formula, space group, system, functional, volume [Å³/atom]
Ni-W-Mo compound NiWMo₂, Cmm2, +0.8% strain applied along the [100] axis, PET-OMAD-S (machine-learned potential), 14.3
Fe14CoNi, Cmmm, +1% biaxial strain in the (001) plane, DFT-PBEsol, 11.1